Computed values

Formula & Space group & Functional & Formation enthalpy [eV per atom] \\
\hline
Hf5Cd2B8 & P-3m1 & r2SCAN & -0.86 \\
SbIF$_{2}$ & Pmn2$_{1}$ & r2SCAN+rVV10 & -1.71 \\